| Formula | System | Functional | Remark | Result |
|---|---|---|---|---|
| RhCl(PF3)2 adsorbed on Rh(111) with an O precoverage of 10.2 nm⁻² | 1.57 nm² cell | rev-vdW-DF2 | this method missed its lab check on clean surfaces | surface binding energy of the adsorbate, E_b (negative if bound) -2.31 eV |
| SiH3(NMe2) adsorbed on zinc-blende ZnS(110), with one H2S for each top Zn, a third of them split into SH and H | coverage 0.82 per nm², intact | ωB97M-V//r2SCAN+rVV10 | not checked against measurements; the surface is metastable, as it has a lower form; at best metastable, as a reacted form is lower in r2SCAN+rVV10 | adsorption energy, negative when adsorption is favourable -0.49 eV |
| octafluorocyclobutane adsorbed on bare hexagonal La2O3(0001) | coverage 0.83 per nm², intact | HSE06-D3//r2SCAN+rVV10 | not checked against measurements | adsorption energy, negative when adsorption is favourable -0.51 eV |
| AlH(CH3)2 adsorbed on Al-terminated Ni2Al3(10-11) | - | optB88-vdW//rev-vdW-DF2 | the same calculation in rev-vdW-DF2 missed its lab check | surface binding energy of the adsorbate, E_b (negative if bound) -1.90 eV; formation energy referenced to solid Al and gas-phase CH4 and H2 -0.29 eV |
| SiH4 on Mo(110) in the presence of preadsorbed acac (1.7 ligands/nm²) | 1.75 nm² cell, acac: acetylacetonate | rev-vdW-DF2 | this method missed its lab check on clean surfaces; the layer rearranges into a higher form than its reference, and a lower one may exist; an adsorbed state may be short-lived; it may split as it lands; the search may have missed a lower arrangement of the layer | surface binding energy of the adsorbate, E_b (negative if bound) -2.29 eV |
| SiH3N(CH3)2 on Si-terminated tetragonal WSi2(112) with 14.5 preadsorbed Si atoms/nm² | 1.24 nm² cell | RPBE//rev-vdW-DF2 | the same calculation in rev-vdW-DF2 missed its lab check on clean surfaces; the search may have missed a lower arrangement of the layer | surface binding energy of the adsorbate, E_b (negative if bound) -0.11 eV; adsorption energy penalty vs. the clean surface (positive = weaker binding) 0.13 eV |
| EtSH adsorbed on hydroxylated monoclinic ZrO2(-111), with 2.3 terminal OH, 2.3 bridging OH and 2.3 H2O per nm² | coverage 0.75 per nm², intact | rev-vdW-DF2//r2SCAN+rVV10 | not checked against measurements | adsorption energy, negative when adsorption is favourable -0.81 eV |
| NO adsorbed on Ru(0001) with a precoverage of 2.0 CH2CHCHCH2 nm⁻² | 1.02 nm² cell | optB88-vdW//rev-vdW-DF2 | the same calculation in rev-vdW-DF2 missed its lab check on clean surfaces | surface binding energy of the adsorbate, E_b (negative if bound) -2.95 eV; adsorption energy penalty vs. the clean surface (positive = weaker binding) -0.15 eV |
| O3 adsorbed on the clean Cu(110) surface | coverage 0.93 per nm², intact | rev-vdW-DF2 | the same calculation in r2SCAN+rVV10 missed its lab check; at best metastable, as a reacted form is lower in r2SCAN+rVV10 | adsorption energy, negative when adsorption is favourable -3.20 eV |
| CF4 adsorbed on Ge(100)-(2×1) with one OH and one H per dimer, all OH on the same side of the row | coverage 0.78 per nm², intact | HSE06-D3//r2SCAN+rVV10 | not checked against measurements | adsorption energy, negative when adsorption is favourable -0.17 eV |
| ZrCl4 on non-hydrogen-terminated diamond(100)(2×1) with symmetric dimer rows | coverage 0.99 per nm², intact | rev-vdW-DF2//r2SCAN+rVV10 | the same calculation in r2SCAN+rVV10 missed its lab check; partly dissociated, with a bond stretched by over 18% | adsorption energy, negative when adsorption is favourable -1.41 eV |
| SiBr3N(CH3)2 adsorbate on a Si/Ti-terminated (131) slab of C54-type TiSi2 (bulk axes a < b < c) | - | rev-vdW-DF2 | this method missed its lab check; some starts fell apart, so it may be short-lived | surface binding energy of the adsorbate, E_b (negative if bound) -1.36 eV; formation energy relative to CH4(g), NH3(g), SiH4(g), HBr(g) and H2(g) -2.31 eV |
| RuCp2 adsorbed on GaN(0001), with H on three in four of the top Ga atoms | coverage 0.95 per nm², intact | r2SCAN+rVV10 | not checked against measurements; the slab has an unscreened polarization field; a bond of the surface opens | adsorption energy, negative when adsorption is favourable -0.91 eV |
| MoO2Cl2 on clean Si(111)-(2×2) with adatoms and rest atoms | coverage 0.65 per nm², intact | rev-vdW-DF2//r2SCAN+rVV10 | the same calculation in r2SCAN+rVV10 missed its lab check; not fully relaxed; at best metastable, as a reacted form is lower in r2SCAN+rVV10 | adsorption energy, negative when adsorption is favourable -2.26 eV |
| Si2H6 adsorbed on a CoSi2(111) slab, Si-terminated and precovered with 2.7 Cp per nm² | 1.49 nm² cell | r2SCAN+rVV10//rev-vdW-DF2 | the same calculation in rev-vdW-DF2 missed its lab check on clean surfaces; the search may have missed a lower arrangement of the layer | surface binding energy of the adsorbate, E_b (negative if bound) -0.36 eV |
| Sn(NMe2)4 adsorbed on hydroxylated wurtzite ZnO(10-10), with 3.0 terminal OH, 3.0 bridging OH and 3.0 H2O per nm² | coverage 0.75 per nm², intact | r2SCAN+rVV10 | not checked against measurements; at best metastable, as a reacted form is lower in r2SCAN+rVV10 | adsorption energy, negative when adsorption is favourable -1.24 eV |
| AlH3(N(CH3)3) adsorption complex on Al/Co-terminated CoAl(110) with 6.6 CO/nm² pre-adsorbed | 0.91 nm² cell | RPBE//rev-vdW-DF2 | the same calculation in rev-vdW-DF2 missed its lab check on clean surfaces | surface binding energy of the adsorbate, E_b (negative if bound) -1.42 eV |
| O2 adsorbed on Ir(111) precovered with 7.8 Cl per nm² | 1.03 nm² cell | rev-vdW-DF2 | this method missed its lab check on clean surfaces; the layer rearranges into a higher form than its reference, and a lower one may exist; the search may have missed a lower arrangement of the layer | surface binding energy of the adsorbate, E_b (negative if bound) -0.92 eV; adsorption energy penalty vs. the clean surface (positive = weaker binding) 0.67 eV |
| AlH2(MeCp) adsorbed on Al-terminated D023-ZrAl3(110) | - | optB88-vdW//rev-vdW-DF2 | the same calculation in rev-vdW-DF2 missed its lab check | surface binding energy of the adsorbate, E_b (negative if bound) -2.56 eV; formation energy referenced to solid Al and gas-phase CH4 and H2 4.37 eV |
| TaCl5 adsorbed on the clean Pt(111) surface | coverage 0.94 per nm², intact | r2SCAN+rVV10 | this method missed its lab check | adsorption energy, negative when adsorption is favourable -2.26 eV |
| BCl3 adsorbate on a clean amorphous Al2O3 substrate | coverage 0.90 per nm², intact | RPBE-D3//r2SCAN+rVV10 | not checked against measurements; one small patch, and a learned potential made the glass; at best metastable, as a reacted form is lower in r2SCAN+rVV10; a bond of the surface opens | adsorption energy, negative when adsorption is favourable -1.74 eV |
| Cl2 on NH-terminated θ-TaN(0001), a complete NH layer occupying the next N sites | coverage 1.12 per nm², intact | r2SCAN+rVV10 | not checked against measurements; an idealized termination; at best metastable, as a reacted form is lower in r2SCAN+rVV10 | adsorption energy, negative when adsorption is favourable -0.55 eV |
| Ni(iPr-amd)2 adsorbed on Ni/Si-terminated NiSi(111) precovered with 3.9 CH3 per nm² | 1.54 nm² cell, iPr-amd: N,N'-diisopropylacetamidinate | optB88-vdW//rev-vdW-DF2 | the same calculation in rev-vdW-DF2 missed its lab check on clean surfaces; an adsorbed state may be short-lived | surface binding energy of the adsorbate, E_b (negative if bound) -1.52 eV |
| Co(CH2CHCH2)(CO)3 adsorbed on Co/Si-terminated CoSi(100) precovered with 2.6 N(CH3)2 per nm² | 1.56 nm² cell | r2SCAN+rVV10//rev-vdW-DF2 | the same calculation in rev-vdW-DF2 missed its lab check on clean surfaces; an adsorbed state may be short-lived; the slab's lower magnetic state isn't used | surface binding energy of the adsorbate, E_b (negative if bound) -1.96 eV |
| Al(C2H5)2(acac) adsorbed on Al/Ru-terminated RuAl(110) | acac: acetylacetonate | optB88-vdW//rev-vdW-DF2 | the same calculation in rev-vdW-DF2 missed its lab check | surface binding energy of the adsorbate, E_b (negative if bound) -2.41 eV; formation energy referenced to solid Al and gas-phase CH4, H2O and H2 3.43 eV |
| hexafluoroacetylacetone (enol) adsorbed on hydroxylated monoclinic HfO2(-111), with 2.3 terminal OH, 2.3 bridging OH and 2.3 H2O per nm² | coverage 0.76 per nm², intact | ωB97M-V//r2SCAN+rVV10 | not checked against measurements; at best metastable, as a reacted form is lower in r2SCAN+rVV10; a bond of the surface opens | adsorption energy, negative when adsorption is favourable -0.99 eV |
| SiH2Cl2 adsorbed on the Si-terminated (111) face of NiSi2 after preadsorption of 1.7 PF3 species per nm² | 1.15 nm² cell | rev-vdW-DF2 | this method missed its lab check on clean surfaces; an adsorbed state may be short-lived | surface binding energy of the adsorbate, E_b (negative if bound) -0.40 eV; adsorption energy penalty vs. the clean surface (positive = weaker binding) -0.04 eV |
| CoCp2 adsorbed on hydroxylated bixbyite Y2O3(111), with 3.1 bridging OH per nm² | coverage 0.52 per nm², intact | HSE06-D3//r2SCAN+rVV10 | not checked against measurements | adsorption energy, negative when adsorption is favourable -1.13 eV |
| adsorbed CH3NHCH2CH2N(CH3)CH3 on Al-terminated NiAl(100) | - | rev-vdW-DF2 | this method missed its lab check | surface binding energy of the adsorbate, E_b (negative if bound) -2.09 eV; formation energy E_f with respect to gaseous CH4, NH3 and H2 2.90 eV |
| AlH(CH3)2 on the Al/Rh-terminated RhAl(110) surface at an initial Rh adatom coverage of 15.8 nm⁻² | 1.01 nm² cell | rev-vdW-DF2 | this method missed its lab check on clean surfaces; a bond is so stretched that an adsorbate may be little more than its pieces; a pose with a barely broken bond is lower; an adsorbed state may be short-lived; it may split as it lands | surface binding energy of the adsorbate, E_b (negative if bound) -3.20 eV; adsorption energy penalty vs. the clean surface (positive = weaker binding) -0.77 eV |
| EtOH adsorbed on bare β-Si3N4(10-10) | coverage 0.76 per nm², intact | ωB97M-V//r2SCAN+rVV10 | not checked against measurements; a bond of the surface opens | adsorption energy, negative when adsorption is favourable -2.15 eV |
| CH4 adsorbed on bare IrO2(110) | coverage 0.83 per nm², intact | r2SCAN+rVV10 | this method missed its lab check; the thin slab distorts | adsorption energy, negative when adsorption is favourable -0.83 eV |